Crystal	Symmetry	Case	Theory	Remark	Computed band gap [eV]
AlAu₈Pd₂	#12	-	HSEsol	-	0.00
CaZn2Al2	I4/mmm	(100) surface, 8.2 Å film	MS-PBEl	-	0.00
Zn₃Zr₂	#127	-	hybrid DFT (HSE06)	-	0.00
AlNiPt₂Co₂	-	(010)-cut slab, slab thickness of about 7 Å, surface indexed in the ordered cell	HISS	-	0.00
PtCoSi	#216	-	DFT (r2SCAN)	-	0.00
Rb₂Cs₂OAt₂ (100)	#139	thickness t = 8.5 Å	hybrid DFT (HSE06)	-	1.54
Al₃MnY₃Ge₂ (101̄0)	#189	thickness t = 17.9 Å	hybrid DFT (HSE06)	not the ground state	0.00
Ti₅Te (100)	#65	thickness t = 4.0 Å	HSE03	-	0.00
Nb₂S₃	#12	-	DFT-PBEsol	-	0.00
Zn₂MgN₂ (112̄0)	#164	thickness t = 6.6 Å	hybrid DFT (HSE06)	-	1.72
AlBP₂ (100)	#31	thickness t = 8.6 Å	hybrid DFT (HSE06)	-	2.12
Pd₈Cr (100)	#139	thickness t = 8.2 Å	hybrid DFT (HSE06)	not the ground state	0.00